[PBE] Y3Cu4Si4 (Immm): shear modulus = 76 GPa, Young's modulus = 185 GPa
[r²SCAN] Li2MnTe2 (P-42m): volume = 26.4 Å³/atom